First-principles data

[WC] monoclinic Sr4O2I3Br (space group Cm, no. 8): enthalpy of mixing ΔH_mix from the Ibam end members Sr2OI2 and Sr2OBr2 = 7.528 meV per atom